DFT (r2SCAN) predicts that orthorhombic Ca2Ni2In (Cmmm, #65) has a total magnetic moment per atom of 0.0 μ_B/atom.
DFT (r2SCAN) gives trigonal CdZnPdF6 (P-31c, #163) a largest local spin moment inside an integration sphere of 1.43 μ_B.
DFT (r2SCAN) predicts that cubic Hf6Pd7Ga16 (Fm-3m, #225) has a nearest-neighbour bond length d(Pd–Ga) of 2.52 angstrom and a nearest-neighbour bond length d(Hf–Ga) of 2.82 angstrom.
r2SCAN+rVV10 predicts that Mg3HgCl8 (R-3m) has an avg. Bader vol. (Mg) of 5.5 Å3, an avg. Bader vol. (Hg) of 19.0 Å3 and an avg. Bader vol. (Cl) of 30.0 Å3.
r2SCAN+rVV10 predicts that triclinic C14H12Cl2OS (P1, #1) has an electron effective mass m_e* at 11° from c of 12 m_0 and a m_e* at 19° from the (100) plane normal of 24 m_0.
r2SCAN+rVV10 gives orthorhombic RbCuZnSe2 (Cmme, #67) an avg. Bader vol. (Rb) of 27.9 Å3, an avg. Bader vol. (Cu) of 18.1 Å3, an avg. Bader vol. (Zn) of 13.8 Å3 and an avg. Bader vol. (Se) of 32.9 Å3.
DFT (r2SCAN) gives Ca2IrCu (Amm2) a ΔH_f of -0.2 eV/atom.
r2SCAN+rVV10 gives monoclinic RhTh4Se2S (P2/m, #10) a DOS(E_F) (with SOC) of 0.60 per eV per atom.